1. AuRbSe (Cmcm): HSE06 computed energy band gap 2.66 eV
2. CsMo2O11P2 (P21/c): r2SCAN+U electron density-of-states effective mass 13 mₑ, conduction-band effective DOS at 300 K 1.1e+21 cm^-3, energy distance to the next-lowest conduction band with the same spin orientation 0.00 eV, effective mass (holes) 16 mₑ, hole density-of-states effective mass 10 mₑ, effective density of states in the valence band at 300 K 8.4e+20 cm^-3
3. SnInRh4Ba2 (P-3m1): r²SCAN (ρλ)_max (worst transport axis) 787 ×10⁻¹⁶ Ω m²
4. CuCaSr (Cmcm): r²SCAN mean atoms-in-molecules (AIM) basin volume for Sr 39.3 Å3, mean atoms-in-molecules (AIM) basin volume for Ca 29.1 Å3, mean atoms-in-molecules (AIM) basin volume for Cu 33.3 Å3
5. Ca2Zn5Ge3 (P-4m2): r²SCAN g(EF) 0.33 per eV per atom
6. Cs5PTe (P4/mmm): r2SCAN+rVV10 mean atoms-in-molecules (AIM) basin volume for Cs 40.6 Å3, mean atoms-in-molecules (AIM) basin volume for P 49.9 Å3, mean atoms-in-molecules (AIM) basin volume for Te 63.6 Å3
7. SrAg3Li4F12 (Im-3): r²SCAN energy above the hull (EAH) 0.0 meV per atom, cohesive energy per atom 3.89 eV atom⁻¹, mass density 5.02 g/cm^3
8. Ti8CaS16 (P-3m1): r2SCAN+rVV10 volume-normalised absorption cross-section of a small spherical particle in water over 400–700 nm 16 μm²/μm³, volume-normalised absorption cross-section of a small spherical particle in water over 700–1350 nm 3.9 μm²/μm³
9. ZnCuNb (I4mm): r²SCAN ⟨q_Bader⟩(Nb) 0.67 e, ⟨q_Bader⟩(Cu) -0.46 e, ⟨q_Bader⟩(Zn) -0.20 e
10. C12H16CaK2N12O16 (C2/m): r2SCAN+rVV10 shear modulus of elasticity 8.0 GPa, tensile modulus 22.0 GPa, lateral contraction ratio ν 0.38, mass density 2.02 g/cm^3, hydrostatic bulk modulus 24.6 GPa, universal elastic anisotropy index 20
11. RuBiSr2O6 (P21/c): r2SCAN shifted to the HSE06 gap computed optical absorption onset relative to Eg 0.08 eV, direct absorption edge (α = 10 μm⁻¹) 1.72 eV, direct-transition absorption coefficient α(589 nm) 24 per μm, ideal solar conversion efficiency of a 0.5 micron thick PV cell without phonon-assisted absorption 31.0 %
12. C5H5CuN3O6 (C2/c): r2SCAN+rVV10 shifted to the HSE06 gap direct absorption edge (α = 1 μm⁻¹) 3.74 eV, computed optical absorption onset relative to Eg 0.00 eV, direct absorption edge (α = 10 μm⁻¹) 4.76 eV, direct-transition absorption coefficient α(589 nm) 0.00 per μm, ideal solar conversion efficiency of a 0.5 micron thick PV cell without phonon-assisted absorption 0.3 %
13. Co4Hf4Si7 (I4/mmm): r²SCAN Hf 5d orbital occupancy per atom 3.3, occupied Hf 5d band centre relative to EF -2.98 eV, Co 3d orbital occupancy per atom 8.0, occupied Co 3d band centre relative to EF -2.30 eV, Si 3p orbital occupancy per atom 2.9, occupied Si 3p band centre relative to EF -4.40 eV
14. MnK2CsBr5 (I4/mcm): r2SCAN+U+rVV10 electric field gradient Vzz at Cs -3.89 ×10²¹ V/m², Cs-site field-gradient asymmetry parameter 0.00, absolute value of the nuclear quadrupole coupling constant of cesium 0.323 MHz, highest NQR transition frequency for Cs 0.069 MHz, electric field gradient Vzz at K -1.31 ×10²¹ V/m², K-site field-gradient asymmetry parameter 0.09
15. PtVGe (P21/m): r²SCAN maximum spin moment within an atomic sphere 1.46 μB
16. GaMn2Y6 (Immm): r²SCAN mean atoms-in-molecules (AIM) basin volume for Y 22.6 Å3, mean atoms-in-molecules (AIM) basin volume for Mn 31.9 Å3, mean atoms-in-molecules (AIM) basin volume for Ga 40.6 Å3
17. V3RuIr2 (P4/mmm): r²SCAN (ρλ)_max (worst transport axis) 16.0 ×10⁻¹⁶ Ω m²
18. BaAgNpSe3 (Cmcm): r2SCAN+rVV10 net magnetization 0.28 T
19. SnAg3Sr2 (Cm): r²SCAN electric field gradient Vzz at Sn 6.81 ×10²¹ V/m², Sn-site field-gradient asymmetry parameter 0.13
20. CuPd6Cr (P4/mmm): r²SCAN maximum spin moment within an atomic sphere 3.31 μB
21. Mg6AuAl2 (P-62m): r²SCAN ħω_p (intraband, unscreened) 5.42 eV, lowest principal unscreened plasma frequency 4.91 eV, lowest-energy plasmon 11.47 eV, plasmonic FOM (−Re ε/Im ε) at 633 nm 1.1, solar absorptance αs (opaque) 20 %, daylight transmittance of a 10 nm film 15 %
22. CuMnTe3 (P-1): r2SCAN+rVV10 cell volume per atom 26.0 Å³ per atom
23. C18H18N4O6 (P1): r2SCAN+rVV10 electron density-of-states effective mass 7.1 mₑ, conduction-band effective DOS at 300 K 4.8e+20 cm^-3, energy difference between the first and second conduction bands 1.07 eV, effective mass (holes) 2.7 mₑ, hole density-of-states effective mass 4.7 mₑ, effective density of states in the valence band at 300 K 2.5e+20 cm^-3
24. SnAuPt6 (P4/mmm): r²SCAN unscreened plasma frequency 4.97 eV, rms Fermi velocity ⟨v_F²⟩^(1/2) 3.76 ×10⁵ m/s, product of resistivity and mean free path 8.36 ×10⁻¹⁶ Ω m², plasma frequency along the direction where it is lowest 4.50 eV, Drude plasma energy (maximum over directions) 5.18 eV, ρλ product along the best axis 7.95 ×10⁻¹⁶ Ω m²